compound; system; theory; remark; reaction Gibbs energy, ΔrG, at T = 500 K and p = 1 bar [kJ mol⁻¹]; reaction Gibbs energy, ΔrG, at T = 700 K and p = 1 bar [kJ mol⁻¹]
gas-phase reaction WCl5(OMe2) → WCl5 + Me2O; -; ωB97M-V//PBE0-D3(BJ); "this method missed its lab check; spin-orbit coupling is treated only roughly"; -3; -34
gas-phase reaction MoHCl3(NCMe)2 → MoCl2(NCMe)2 + HCl; NCMe: acetonitrile; ωB97M-V//PBE0-D3(BJ); not checked against measurements; 2; -29